Calculated properties

Q: What does DFT-r2SCAN give for IrSbTe [Pmn2<sub>1</sub>] (on the lattice of IrAsTe)?
A: The average distance from each atom to its closest neighbor is 2.534 Å and the mean distance between the antimony site and the 4 closest atoms is 2.600 Å.

Q: What does DFT-r2SCAN give for AlAu<sub>2</sub>BaGa [Pmm2] (+3.6% shear strain between [010] and [001])?
A: The average distance from each atom to its closest neighbor is 2.787 Å, the shortest Au–X distance (X in the first shell) is 2.601 Å and the longest Au–neighbour distance in the first coordination sphere is 2.712 Å.

Task: estimate the r2SCAN+rVV10 result for Cl<sub>8</sub>Cs<sub>2</sub>Hg<sub>2</sub>Pd [C2/m] (on the lattice of Tl2PdHg2Cl8).
Answer: average distance from each atom to its closest neighbor 2.478 Å and mean distance between the cesium site and the 10 closest atoms 3.390 Å

Task: estimate the DFT-r2SCAN result for As<sub>2</sub>Ga<sub>3</sub>P [P-3m1] (on the lattice of In3PAs2).
Answer: average distance from each atom to its closest neighbor 2.739 Å and mean distance between the gallium site and the 6 closest atoms 2.815 Å